Calculated properties

Within rMS-RPBEl, cubic platinum antimonide (PtSb2) in Fm-3m, no. 225 is found to have an electronic density of states near the Fermi level (within about 0.2 eV) of 0.320 states/eV per atom.

orthorhombic nickel boride (NiB) in Pnma, no. 62 was studied in SCAN, where its electronic density of states near the Fermi level (within about 0.2 eV) equals 0.357 states/eV per atom and its E − E(Cmcm) equals 9.28 meV per atom.

Within DFT (r2SCAN), orthorhombic barium copper arsenide (BaCu4As2) in Cmmm, no. 65 (ε_biax = -1.2% in the (100) plane) is found to have an electronic density of states near the Fermi level (within about 0.2 eV) of 0.383 states/eV per atom and an average in-plane stress (tensile positive) of -1.811 GPa.

orthorhombic intermetallic Hf2TaSn in Cmcm, no. 63 was studied in AM05, where its electronic density of states near the Fermi level (within about 0.2 eV) equals 0.750 states/eV per atom.

TaB in Cmcm (-0.75% uniaxial strain along [001]) was studied in DFT (r2SCAN), where its electronic density of states near the Fermi level (within about 0.2 eV) equals 0.204 states/eV per atom, its mean magnitude of the group velocity on the Fermi surface equals 6.763 10⁵ m/s, its strain energy equals 1.023 meV per atom and its uniaxial stress (tension positive) equals -3.756 GPa.

Within LDA (VWN), tetragonal intermetallic Pd2AuZn3 in P4/mmm, no. 123 (ε_biax = +1.5% in the (001) plane) is found to have an electronic density of states near the Fermi level (within about 0.2 eV) of 0.330 states/eV per atom.

Within DFT (LDA), monoclinic intermetallic NiAl3 in C2/m, no. 12 (uniaxial [100] strain of -1%) is found to have an electronic density of states near the Fermi level (within about 0.2 eV) of 0.468 states/eV per atom and a mean magnitude of the group velocity on the Fermi surface of 6.594 10⁵ m/s.

SrPtSn2Si in I4mm (on the lattice of BaPtSn2Si) was studied in DFT-PBEsol, where its electronic density of states near the Fermi level (within about 0.2 eV) equals 0.301 states/eV per atom.

Within AM05+SOC, hexagonal lanthanum copper telluride (LaCuTe) in P-6m2, no. 187 (fixed LaPdTe cell) is found to have an electronic density of states near the Fermi level (within about 0.2 eV) of 0.248 states/eV per atom and a mean magnitude of the group velocity on the Fermi surface of 3.371 10⁵ m/s.

Within optB86b-vdW, tetragonal strontium iridium indium silicide (Sr2Ir2InSi) in P4mm, no. 99 is found to have an electronic density of states near the Fermi level (within about 0.2 eV) of 0.506 states/eV per atom.

Within MGGAC, tetragonal SrCuO2 (ε = +3.6% along [110], all other strain components zero) is found to have an electronic density of states near the Fermi level (within about 0.2 eV) of 0.188 states/eV per atom and a mean magnitude of the group velocity on the Fermi surface of 6.513 10⁵ m/s.

TiPt8 in I4/mmm was studied in DFT (r2SCAN), where its electronic density of states near the Fermi level (within about 0.2 eV) equals 0.881 states/eV per atom.

orthorhombic gold tin antimonide (AuSnSb) in Pmn2_1, no. 31 was studied in DFT (LDA), where its electronic density of states near the Fermi level (within about 0.2 eV) equals 0.395 states/eV per atom.

Within hybrid DFT (HSE06), Ti3HfCN3 in I4mm is found to have an electronic density of states near the Fermi level (within about 0.2 eV) of 0.237 states/eV per atom.

orthorhombic intermetallic LiTiZnGa in Pmmm, no. 47 was studied in DFT-PBEsol, where its electronic density of states near the Fermi level (within about 0.2 eV) equals 0.507 states/eV per atom, its mean magnitude of the group velocity on the Fermi surface equals 4.074 10⁵ m/s, its modulus of rigidity (Hill average) equals 48.22 GPa, its Young's modulus (Voigt–Reuss–Hill average) equals 121.9 GPa, its unscreened plasma energy averaged over polarisation directions equals 4.342 eV and its direction-averaged resistivity scaling figure of merit (ρ0λ) equals 12.79 10⁻¹⁶ Ω m².

Within DFT (r2SCAN), hexagonal intermetallic ScAgAl in P-6m2, no. 187 is found to have an electronic density of states near the Fermi level (within about 0.2 eV) of 0.705 states/eV per atom, a mean magnitude of the group velocity on the Fermi surface of 4.348 10⁵ m/s, an unscreened plasma energy averaged over polarisation directions of 4.962 eV, an unscreened plasma energy in the basal plane of 4.111 eV, a ħω_p,c of 6.330 eV and a direction-averaged resistivity scaling figure of merit (ρ0λ) of 10.73 10⁻¹⁶ Ω m².

orthorhombic intermetallic Ti3Mo5 in Fmmm, no. 69 was studied in r2SCAN+SOC, where its electronic density of states near the Fermi level (within about 0.2 eV) equals 1.069 states/eV per atom.

Within hybrid DFT (HSE06), tetragonal tungsten iron silicide (WFe3Si2) in P4/mmm, no. 123 (uniaxial [100] strain of -0.75%) is found to have an electronic density of states near the Fermi level (within about 0.2 eV) of 0.256 states/eV per atom, a strain energy of 0.914 meV per atom and a uniaxial stress (tension positive) of -3.744 GPa.

Within optB88-vdW, tetragonal copper zinc lead selenide (Cu2ZnPbSe4) in I-4, no. 82 (at a pressure of 2 GPa) is found to have an electronic density of states near the Fermi level (within about 0.2 eV) of 0.273 states/eV per atom.

monoclinic intermetallic PtAg3 in C2/m, no. 12 was studied in hybrid DFT (HSE06), where its electronic density of states near the Fermi level (within about 0.2 eV) equals 0.274 states/eV per atom and its mean magnitude of the group velocity on the Fermi surface equals 10.45 10⁵ m/s.

RbSr2Ca3 in P4/mmm (on the lattice of BaSr2Ca3) was studied in DFT-PBEsol, where its electronic density of states near the Fermi level (within about 0.2 eV) equals 1.140 states/eV per atom, its ħω_p,c equals 2.223 eV, its direction-averaged resistivity scaling figure of merit (ρ0λ) equals 31.05 10⁻¹⁶ Ω m² and its ρλ figure of merit for c-axis transport equals 35.63 10⁻¹⁶ Ω m².

tetragonal lanthanum ruthenium silicide (LaRuSi3) in I4mm, no. 107 was studied in vdW-DF2, where its electronic density of states near the Fermi level (within about 0.2 eV) equals 0.432 states/eV per atom.

Within AM05, PtPdAg4 in Pmmm is found to have an electronic density of states near the Fermi level (within about 0.2 eV) of 0.308 states/eV per atom.

ZrTaRh2 in P4/mmm was studied in LDA (VWN), where its electronic density of states near the Fermi level (within about 0.2 eV) equals 0.792 states/eV per atom and its mean magnitude of the group velocity on the Fermi surface equals 3.216 10⁵ m/s.